First-principles data

r2SCAN+D4 run on hexagonal barium manganite (space group P63mc, #186) finished: spin moment of Mn = 2.38 μB; vs observed: BaMnO3 (hexagonal, P63/mmc): ordered moment 3 μB (for Mn, 1.8 K)
rev-vdW-DF2 run on FeB-type MnB (space group Pnma) finished: spin moment of Mn = 1.78 μB
DFT (LDA) run on chalcopyrite manganese germanium diphosphide finished: spin moment of Mn = 0.00 μB
DFT (r2SCAN) run on tetragonal Mn3Ta2O8 (space group I41/a, #88) finished: spin moment of Mn = 4.21 μB